r²SCAN+rVV10 predicts that a Mg atom occupying a Pb lattice site (MgPb) in B1 PbS (sublattice concentration 1/16) has a substitution energy E_sub of -1.41 eV.
DFT-HSE06 gives a Cd atom occupying an Ag lattice site (CdAg) in Ru6CoAg (space group P4/mmm) (sublattice concentration 1/4) a substitution energy E_sub of -0.24 eV.